| Crystal | Symmetry | Case | Theory | Remark | Compression modulus [GPa] |
|---|---|---|---|---|---|
| SrB₂S₄ | I4/m, #87 | - | DFT-r2SCAN | - | 34 |
| MnRh2Pd6 | C2/m | - | SevenNet-0 (machine-learned potential) | not the ground state | 155 |
| WCoNiCu | Pmmm, #47 | - | DFT-r2SCAN | - | 250 |
| Nb3W2Mo3 | Immm | - | DFT-PBEsol | - | 253 |
| HfRh₃B | Pm-3m, #221 | - | WC | - | 245 |
| CsKIn2Pb2 | P4mm | - | PET-MAD-S 1.6 (machine-learned potential) | - | 17 |
| HfSiGe₂O₈ | C2/m, #12 | - | MACE-MPA-0 (machine-learned potential) | - | 217 |
| YInOTe₂ | P4/nmm, #129 | cell parameters taken from YInOSe₂ | MACE-MPA-0 (machine-learned potential) | - | 31 |
| TiCu2Al | Fm-3m | - | DFT-PBEsol | - | 148 |
| Mg₄Sc₂N | I4/mmm, #139 | - | PET-OMat-S (machine-learned potential) | - | 54 |
| Ta₈N | P4₂/mnm, #136 | - | DFT-PBEsol | - | 230 |
| Cs3OsS4 | I4/mmm | - | MACE-MPA-0 (machine-learned potential) | doubtful: it relaxed to a cell whose proportions differ from the given one's by over 8% | 20 |
| Cu₄Hg₂SnGeTe₈ | Amm2, #38 | - | MACE-MPA-0 (machine-learned potential) | - | 42 |
| Ta₂MnAu₉ | P4/mmm, #123 | - | DFT-r2SCAN | doubtful | 157 |
| Ni₃Ga | I4/mmm, #139 | - | DFT-HSE06 | - | 195 |
| TaRuCu₄ | F-43m, #216 | - | DFT-r2SCAN | - | 222 |